Simulation summary

Within PBEsol ΔSCF on r2SCAN+rVV10 geometries, a surface Si atom (bonded to 4 Si, and to O of the adsorbate; level with the adsorbate-free surface's top heavy atom) beside intact adsorbed EtOH on bare silicon (111) in the adatom and rest-atom (2×2) reconstruction (0.65 nm⁻² coverage) (remark: the real surface's full reconstruction is left out) is found to have a binding energy Eb of the silicon 2p3/2 level with respect to the vacuum level of the surface without adsorbates (calibrated to one measured line) of 105.26 eV and a silicon 2p3/2 core-electron binding energy shift (ΔCEBE) from the same level in the substrate of 1.04 eV.